Computed values

grain-boundary diffusion of Cl along the Σ11 (113)[1-10] symmetric tilt boundary of fcc Au by RPBE (remark: the same calculation in r2SCAN missed its lab check) → E_m of the substitutional Cl–Au vacancy pair along [1-10] 0.72 eV, E_m of the substitutional Cl–Au vacancy pair along [33-2] 0.91 eV, chlorine interstitial or interstitialcy migration barrier in the [1-10] direction 0.18 eV, chlorine interstitial or interstitialcy migration barrier in the [33-2] direction 0.29 eV